{"compound": "LiBa2TcO6", "space_group": "Fm-3m, cubic", "method": "r2SCAN+rVV10", "crystal density [g cm⁻³]": 6.06, "cohesive energy (E_coh) [eV/atom]": 5.45}
{"compound": "RaCu2S2", "space_group": "C2/m, monoclinic", "method": "r²SCAN", "crystal density [g cm⁻³]": 6.51, "ΔE vs. competing phases [meV per atom]": 39, "cohesive energy (E_coh) [eV/atom]": 4.08}
{"compound": "NaVO3·H2O", "space_group": "P2_1, monoclinic", "method": "r²SCAN", "magnetic moment per atom [μB per atom]": 0.00}
{"compound": "LaNiGe2Si", "space_group": "I4mm, tetragonal", "method": "LDA", "formation energy per atom [eV/atom]": -0.71}